Calculated properties

ZnNaRb₂F₆ in #225, keeping the K₂NaZnF₆ lattice / HSE06 / calculated energy band gap: 0.00 eV